r2SCAN meta-GGA gives cubic In2O3 (space group Ia-3) in which Bi replaces 3.12% of the In atoms (9.5×10²⁰ cm⁻³) (q = 0 dopants repeated periodically, site bonded to 6 O, r2SCAN lattice constants of the undoped host, site point group -3) (remark: not checked against measurements; another form is close in energy, and other methods may prefer it) a mean NN distance dNN of Bi of 2.321 angstrom, a distance of Bi from the ideal lattice position of 0.00 angstrom, an average nearest-neighbor distance of the replaced atom in the undoped crystal of 2.183 angstrom, an average linear lattice strain if the cell were allowed to relax of 0.301 %, a relative change in lattice parameter per unit dopant concentration of 3.15 Å3 and a computed strain-only band gap change ΔEg on doping of -0.051 eV.